Computed values

LAK ΔSCF on r²SCAN geometries gives an O atom (neighbours Ga at 1.91 Å (which has 4 O), Zn at 2.08 Å (5 O), In at 2.16 Å (6 O), In at 2.16 Å (5 O)) in amorphous InGaZnO4 of low density (5.24 g/cm³) (defect-free, quenched sample 6) (remark: not checked against measurements; a learned potential made the glass) a core-level O 1s binding-energy shift (relative to its element's mean in the defect-free film) of 0.07 eV.
binary-encounter-Bethe (BEB) theory on Hartree-Fock orbitals with an ωB97M-V threshold predicts that gaseous OsOCl3 (name: trichlorooxoosmium) (remark: not checked against measurements; Hartree-Fock's electronic state may differ from DFT's) has a total electron-impact ionization cross section at 10 eV of 0.0187 Å², a total electron-impact ionization cross section at 12 eV of 0.157 Å², a total electron-impact ionization cross section at 15 eV of 1.11 Å², a total electron-impact ionization cross section at 20 eV of 4.14 Å², a total electron-impact ionization cross section at 30 eV of 8.76 Å² and a total electron-impact ionization cross section at 50 eV of 12.8 Å².
rev-vdW-DF2//r²SCAN+rVV10 predicts that the reaction Ru(PhEt)(Et-chd) → Ru(PhEt)* + Et-chd (with further changes of bonds; Ru(PhEt)(Et-chd) = (1-ethyl-1,4-cyclohexadiene)(ethylbenzene)ruthenium) on amorphous SiO2 with 4.1 OH per nm² (1.45 nm² cell) (remark: r2SCAN+rVV10 missed its lab check on barriers; a higher saddle may lie on the way; a lower path may exist; one patch of a glass that a learned potential made; other bonds change too; the adsorbed and transition states count from slightly different forms of the surface; the products lie above the transition state; the slab has a lower form) has an activation barrier (from the adsorbed state) of 1.54 eV.
GGA-PBEsol predicts that wurtzite GaN with 33.3% In on the cation sublattice ((0001) film at -1% biaxial strain, one quasi-random Ga32In16N48 cell) (remark: not checked against measurements) has a longitudinal sound speed along c at open circuit of 7.15 km/s.
HSE06 at r²SCAN's lattice gives the point defect O$_{\mathrm{i}}$ in rutile SnO$_{2}$ (space group P4$_{2}$/mnm, tetragonal) (charge +1, C1 but nearly C2 symmetry, local vibrational mode: the 2nd highest of 2, in a phonon gap) (remark: its lab check passed, but had no case like this) a harmonic wavenumber of 422 cm-1.
RPBE//rev-vdW-DF2 gives the conversion of adsorbed Mo(NH$_{3}$)Cl$_{4}$ to adsorbed Mo(HCl)(NH$_{2}$)Cl$_{3}$ on Mo/N-terminated β-Mo$_{2}$N(001) (remark: this method puts whole depositions too far uphill) a reaction energy (each species adsorbed separately) of 1.18 eV.
PBEsol (partly with r²SCAN force constants) + T-matrix and Boltzmann transport predicts that the point defect F$_{\mathrm{i}}$ in zinc blende InP (charge -1, no free-carrier scattering, 1e20 defects/cm³) (remark: the same calculation in r2SCAN missed its lab check on dopants that give free carriers; the defect's scattering is probably a little low) has a lattice thermal conductivity at 300 K (free paths limited by boundaries to 20 nm) of 3.95 W/(m K), a lattice thermal conductivity at 300 K (free paths limited by boundaries to 100 nm) of 9.01 W/(m K) and a lattice thermal conductivity at 300 K (free paths limited by boundaries to 1000 nm) of 18.7 W/(m K).
r²SCAN + Boltzmann transport with a constant relaxation time gives Rh$_{3}$P$_{2}$ (space group P$\bar{4}$m2, tetragonal) (r2SCAN structure) (remark: this method missed its lab check on Hall coefficients for a constant mean free path; the lattice has imaginary phonons at 295 K in one or more functionals) an ordinary weak-field Hall coefficient at 295 K (negative if electron-like) (field along a) of 0.608 ×10⁻¹⁰ m³/C, an ordinary weak-field Hall coefficient at 295 K (negative if electron-like) (field along c) of -1.00 ×10⁻¹⁰ m³/C and an ordinary weak-field Hall coefficient at 295 K (negative if electron-like) (averaged over directions) of 0.070 ×10⁻¹⁰ m³/C.
r²SCAN ΔSCF on r²SCAN+rVV10 geometries gives a C atom (bonded to 2 H, C and S) of intact adsorbed EtSH on bare Cu(111) surface (coverage 1.14 per nm²) (remark: not checked against measurements) a core-level C 1s binding-energy shift (relative to C bonded to 2 H, C and S in gaseous EtSH, after adding the adsorbate-free surface's work function) of -1.24 eV, an initial-state part of the C 1s shift (relative to C bonded to 2 H, C and S in gaseous EtSH, after adding the adsorbate-free surface's work function) of 1.29 eV and a final-state (screening) part of the C 1s shift (relative to C bonded to 2 H, C and S in gaseous EtSH, after adding the adsorbate-free surface's work function) of -2.53 eV.
scalar-relativistic CCSD(T) predicts that an isolated neutral Ne–As atom pair (lowest electronic state found, relative to the separate atoms) (remark: not checked against measurements) has an interaction energy (0.15 Å apart) of 10969.4 eV, an interaction energy (0.2 Å apart) of 6329.3 eV, an interaction energy (0.25 Å apart) of 4053.4 eV, an interaction energy (0.3 Å apart) of 2663.5 eV, an interaction energy (0.35 Å apart) of 1806.0 eV and an interaction energy (0.4 Å apart) of 1263.6 eV.
optB88-vdW//rev-vdW-DF2 gives the reaction SiH3F* → SiH2F* + H* on Co/Si-terminated CoSi(100) (remark: not checked against measurements) a reaction energy (each species adsorbed separately) of -0.24 eV.
a collision-limit estimate on PBE0-D3(BJ) predicts that the gas-phase reaction [Zr(OH)4]2 → 2 Zr(OH)4 (remark: not checked against measurements) has a log10 of an upper bound on the high-pressure rate constant in s⁻¹ (200 °C) of 7.8, a log10 of an upper bound on the high-pressure rate constant in s⁻¹ (300 °C) of 10.2 and a log10 of an upper bound on the high-pressure rate constant in s⁻¹ (400 °C) of 11.9.
r²SCAN predicts that the point defect Ta$_{\mathrm{i}}$ in monoclinic HfO$_{2}$ (space group P2$_{1}$/c, monoclinic) (net spin 1 μB at charge +4 and 0 μB at charge +3) (remark: the spin is unsure; the host also self-traps holes; such values missed their lab check) has an emission width at 0 K (hole capture at charge +3) of 0.47 eV.
optB88-vdW//r²SCAN+rVV10 gives MoCl5 adsorbed on a full inhibitor layer of benzotriazole (bound by benzotriazole → C6H4N3* + ½ H2; 5.0 per nm²), less one molecule per cell, on bare TiN(100) (1.78 nm² cell) (remark: not checked against measurements; it binds more strongly between the inhibitors; its electronic state is in doubt; the adsorbed precursor is ionized, so this holds only at about one per cell) a molecular adsorption energy (negative if bound) of -1.13 eV.
harmonic transition-state theory on r²SCAN+rVV10//rev-vdW-DF2 predicts that the surface reaction acac(ads) + O(ads) → CH$_{3}$C(O)CHC(CH$_{2}$)O(ads) + OH(ads) on Mo(321) (acac: acetylacetonate) (remark: the same calculation in rev-vdW-DF2 missed its lab check on barriers) has a log10 of the forward rate constant in s⁻¹ (200 °C, per site at unit coverages) of -0.5, a log10 of the forward rate constant in s⁻¹ (300 °C, per site at unit coverages) of 1.9, a log10 of the forward rate constant in s⁻¹ (400 °C, per site at unit coverages) of 3.6 and a log10 of the backward rate constant in s⁻¹ (300 °C, per site at unit coverages) of 2.5.
ωB97M-V/SMD//B3LYP-D4 predicts that the third intermediate in the aqueous cleavage of the Si-O bond of SiF3-OSi(OH)3 (a cluster model of SiO2) by two HF (3 further explicit waters, etchant at 1 mol/L, its parts already together, associative path; at this point: adduct) has a Si-O Wiberg bond order (bond to the leaving group) of 0.35, an intrinsic atomic orbital charge on the central Si of 2.02 e and an intrinsic atomic orbital charge on the leaving O of -0.84 e.
PBEsol on r²SCAN+rVV10 geometries predicts that a vacuum-separated ZrO$_{2}$ (001) slab containing 6 cation planes and constructed from the non-centrosymmetric orthorhombic structure (space group Pca2_1) (polar axis c, with 1 × (F⁻ added on the positive face and H⁺ added on the negative face) per 27 Å² cell) (remark: not checked against measurements) has a surface energy (mean of both faces, relative to the crystal and free HF at 0 K) of 1.1 J/m², an energy relative to the bulk monoclinic (P21/c) phase and free HF at 0 K of 351.3 meV per cation and an energy of the crystal that it was cut from relative to the bulk monoclinic (P21/c) phase of 52.3 meV per cation.
scalar-relativistic ωB97M-V gives an isolated pair of neutral Ga and Ag atoms (lowest electronic state found, relative to the separate atoms) (remark: not checked against measurements) an interaction energy (0.3 Å apart) of 9067.4 eV, an interaction energy (0.35 Å apart) of 6062.3 eV, an interaction energy (0.4 Å apart) of 4230.2 eV, an interaction energy (0.45 Å apart) of 3054.9 eV, an interaction energy (0.5 Å apart) of 2181.4 eV and an interaction energy (0.6 Å apart) of 1155.6 eV.
transition-state theory with Eckart tunneling on r²SCAN-D4//ωB97X-D3(BJ) gives the gas-phase abstraction MoO2(acac)2 + H → MoO2(CH3C(O)CHC(CH2)O)(acac) + H2 (acac: acetylacetonate) (remark: not checked against measurements) a log10 of the rate constant in cm³ molecule⁻¹ s⁻¹ (100 °C, high-pressure limit) of -11.0, a log10 of the rate constant in cm³ molecule⁻¹ s⁻¹ (200 °C, high-pressure limit) of -10.9, a log10 of the rate constant in cm³ molecule⁻¹ s⁻¹ (300 °C, high-pressure limit) of -10.9 and a log10 of the rate constant in cm³ molecule⁻¹ s⁻¹ (400 °C, high-pressure limit) of -10.8.
HSE06 (relaxed in HSE06) gives an O$_{2}$_i molecule in a-In-Ga-Zn-O at an In:Ga:Zn atomic ratio of 1:3:6 (at a site beside a void where it rests at charge 0 as a triplet O2 molecule, with O bonded to no metal, and O bonded to no metal, Fermi level at the conduction band minimum, against O2 gas) (remark: a learned potential made the glass; not checked against measurements, and a related check on crystals missed; without dispersion; one site in one model; includes a lasting rearrangement of the glass) a formation energy (charge -2) of -1.43 eV.
RPBE predicts that a regular B-N bond near the interface of h-BN on monolayer WSe2 (1.9 Å into the h-BN from interface 1, total charge 0, reaction: among the atoms of B-N + H2, a step that breaks H-H and forms B-H and N-H) (remark: one path at one site in one model; a more direct path may be much lower; may include a change elsewhere in the stack; not checked against measurements) has a forward barrier of 1.78 eV and a reverse barrier of 0.51 eV.
PBEsol on HSE06 geometries gives interstitial H (charge -1; 1.4 Å into the Si from the interface; nearest its centre are H at 0.0 Å, Si at 1.6 Å and O at 2.3 Å) in a stack of Si(001) with an overlayer of Si$_{4}$O$_{5}$N$_{2}$ (remark: atoms' shifts narrowly missed their lab check; one small model of the interface) an initial-state Si 2p binding-energy shift caused by the defect (one atom 2.7 Å from the defect's centre, the higher in value of 2 sorts there) of -0.55 eV, an initial-state Si 2p binding-energy shift caused by the defect (one atom 2.8 Å from the defect's centre) of -0.32 eV, an initial-state Si 2p binding-energy shift caused by the defect (one atom 2.9 Å from the defect's centre) of -0.44 eV, an initial-state Si 2p binding-energy shift caused by the defect (one atom 3.0 Å from the defect's centre) of -0.31 eV, an initial-state O 1s binding-energy shift caused by the defect (one atom 3.3 Å from the defect's centre) of -0.96 eV and an initial-state Si 2p binding-energy shift caused by the defect (one atom 3.3 Å from the defect's centre) of -0.29 eV.
transition-state theory on ωB97M-V//r²SCAN+rVV10 with a CCSD(T) cluster correction gives the reaction Si2H6(g) + H* → SiH3* + SiH4(g) (exchange with a surface group; the molecule's Si atom gives one of its own H atoms to the leaving group, and takes the surface's) at a surface Si atom on Si(110)-H surface (1.25 nm² cell) (remark: not checked against measurements) a log10 of the rate of crossing the barrier in s⁻¹ (from the gas at 1 Torr, per free site, 400 °C) of -10.0, a log10 of the rate of crossing the barrier in s⁻¹ (from the gas at 1 Torr, per free site, 600 °C) of -7.0, a log10 of the rate of crossing the barrier in s⁻¹ (from the gas at 1 Torr, per free site, 800 °C) of -5.0, a log10 of the rate of crossing the barrier in s⁻¹ (from the gas at 1 Torr, per free site, 1000 °C) of -3.6, a log10 of the rate constant of crossing the barrier in s⁻¹ (from the adsorbed state, 400 °C) of -2.2 and a log10 of the rate constant of crossing the barrier in s⁻¹ (from the adsorbed state, 600 °C) of 1.1.
r²SCAN+rVV10 gives the band of the Si-N stretch of NH bonded to two Si (mixed with the rock of NH2 bonded to Si; bend of NH bonded to two Si; one mode per cell) on a-Si$_{3}$N$_{4}$ surface (4.3 NH$_{2}$ nm⁻², 4.3 NH nm⁻²) (1.2 nm² cell) (remark: not checked against measurements; one small patch, and a learned potential made the glass; less sure, as it couples to atoms that were held) an infrared intensity (per cell, field normal to the surface) of 0.6 km/mol.
LAK on r²SCAN geometries gives an In atom (neighbours O at 2.11, 2.14, 2.15, 2.17 and 2.18 Å; nearest metal Ga at 3.17 Å; 2.36 Å from the defect) at an O vacancy (charge +2; the missing O was bonded to 4 In; nearest metals In at 2.1 Å, In at 2.4 Å, In at 2.5 Å, In at 2.6 Å and Zn at 3.7 Å) in amorphous In-Ga-Zn oxide (In:Ga:Zn = 5:1:3) (remark: such values missed their lab check, which had only other elements; a learned potential made the glass) a quadrupole coupling C_Q of ¹¹⁵In of -123 MHz and a field-gradient asymmetry η of 0.59.
HSE gives interstitial Co in AlSb (space group F-43m) (remark: a lower state may be missing; this method missed its lab check on levels) a zero phonon line (hole capture at charge 0) of 1.29 eV, a relaxation energy (hole capture at charge 0) of 0.10 eV, an emission peak if radiative (hole capture at charge 0) of 1.19 eV and an emission width at 300 K (hole capture at charge 0) of 0.17 eV.
transition-state theory on HSE06-D3(BJ)//r²SCAN+rVV10 predicts that bis(tert-butylimido)bis(dimethylamido)molybdenum adsorbed on amorphous MoO$_{3}$ with 4.1 OH/nm² (model of the native oxide on Mo) (1.46 nm² cell, gas at 10 Pa) (remark: not checked against measurements; an electron probably moves on adsorption; one patch of a glass that a learned potential made; the adsorbed molecule is an ion) has a log10 of the equilibrium fractional coverage by the intact molecule, ignoring reactions (250 °C) of -0.3.
r²SCAN predicts that an O atom (neighbours Zn at 1.92 Å (which has 4 O), In at 2.03 Å (4 O), In at 2.09 Å (6 O); 3.18 Å from the defect) at an O vacancy (charge +1; the missing O was bonded to 1 In and 2 Zn; nearest metals Zn at 1.6 Å, In at 2.0 Å, Zn at 2.5 Å, Zn at 3.3 Å and Zn at 3.4 Å) in amorphous oxide with a metal composition of In:Ga:Zn = 2:1:3 (remark: a learned potential made the glass; the structure isn't a minimum in HSE06; it may ionize in a larger cell; this form is never the stable one in HSE06) has a net s spin on the atom (in its PAW sphere) of 0.006 electrons and a net p spin on the atom (in its PAW sphere) of 0.070 electrons.
harmonic transition-state theory on rev-vdW-DF2 predicts that the reaction Rh(cyclo[CH2CH2CHCHCH2CHCHCH])(Cp)* → Rh(Cp)* + cyclo[CH2CH2CHCHCH2CHCHCH]* on Rh(111) (remark: this method missed its lab check on barriers; a bond is so stretched that an adsorbate may be little more than its pieces; close to its periodic image, so may depend on the cell's size; DFT didn't follow the whole path; the saddle is mainly another motion than the bond's breaking) has a log10 of the forward rate constant in s⁻¹ (200 °C) of 2.2, a log10 of the forward rate constant in s⁻¹ (300 °C) of 3.9 and a log10 of the forward rate constant in s⁻¹ (400 °C) of 5.1.
PBE0-D3(BJ)//ωB97X-D3(BJ) predicts that the product complex for the gas-phase silylation reaction SiH$_{3}$N(CH$_{3}$)$_{2}$ + SiHCl$_{3}$ → SiH$_{3}$SiCl$_{3}$ + HN(CH$_{3}$)$_{2}$ (singlet) (remark: not checked against measurements) has an enthalpy at 298 K relative to the separated reactants of 3.1 kJ/mol.
transition-state theory on optB88-vdW//r²SCAN+rVV10 predicts that tetrakis(dimethylamido)hafnium adsorbed on a full inhibitor layer of 3-hexyne (bound by hexyne + H* → C6H11*; 2.8 per nm²) on Cu native-oxide surrogate, Cu$_{2}$O(100) with 5.6 bridging OH per square nanometer (1.43 nm² cell) (remark: not checked against measurements; with estimated vibrations) has a log10 of the rate constant of molecular desorption in s⁻¹ (150 °C) of 11.1 and a log10 of the rate constant of molecular desorption in s⁻¹ (250 °C) of 12.7.
r²SCAN on HSE06 geometries gives the V$_{\mathrm{Ga}}$–Fe$_{\mathrm{Ga}}$ center in wurtzite GaN (space group P6$_{3}$mc, hexagonal) (charge -2, spin 3, about C1 symmetry) a net spin on all the Fe atoms of 3.94 electrons, a net spin on all the Ga atoms of 0.12 electrons and a net spin on all the N atoms of 1.95 electrons.